DFT results

Q: What does r²SCAN give for CeCoIn5 in P4/mmm, #123?
A: The mean Bader charge (Ce) is 1.20 e, the mean Bader charge (Co) is -0.43 e and the mean Bader charge (In) is -0.15 e.

Q: What does r²SCAN give for SrCu2SbAs in P4/nmm, #129?
A: The mean Bader charge (Sr) is 1.42 e, the mean Bader charge (Cu) is -0.03 e, the mean Bader charge (Sb) is -0.74 e and the mean Bader charge (As) is -0.62 e.

Q: What does r²SCAN give for Mg4Ag in I4/mmm, #139?
A: The mean Bader charge (Mg) is 0.56 e and the mean Bader charge (Ag) is -2.23 e.

Task: estimate the r²SCAN result for Cu3Ag in P4/nmm, #129.
Answer: mean Bader charge (Cu) 0.03 e and mean Bader charge (Ag) -0.09 e

Q: What does r²SCAN+rVV10 give for CH3KN2O in Pbca, #61?
A: The mean Bader charge (K) is 0.87 e, the mean Bader charge (C) is 1.85 e, the mean Bader charge (O) is -1.33 e, the mean Bader charge (N) is -1.32 e and the mean Bader charge (H) is 0.42 e.

Q: What does r²SCAN give for Hf3Sn2S8 in C2/m, #12?
A: The mean Bader charge (Hf) is 2.25 e, the mean Bader charge (Sn) is 1.19 e and the mean Bader charge (S) is -1.14 e.

Task: estimate the r²SCAN result for LaCu2GaSn in P4/nmm.
Answer: mean Bader charge (La) 1.51 e, mean Bader charge (Cu) -0.46 e, mean Bader charge (Ga) -0.19 e and mean Bader charge (Sn) -0.41 e

Q: What does r²SCAN+rVV10 give for BNH2F2 in Cmc21, #36?
A: The mean Bader charge (B) is 2.41 e, the mean Bader charge (N) is -1.65 e, the mean Bader charge (H) is 0.47 e and the mean Bader charge (F) is -0.86 e.